Computed values

formula, space group, case, functional, energy of formation [eV per atom]
ordered Cs₁.₇₅Na₀.₂₅PdI₆, Cm, -, HSEsol, -0.88
Ac-Rh-Sn compound AcRh₃Sn₂, P6/mmm, -, DFT (r2SCAN), -0.71
ZnInPS, R3m, -, B3LYP, -0.65
titanium telluride (Ti₂Te), Pnma, no spin, DFT (r2SCAN), -0.53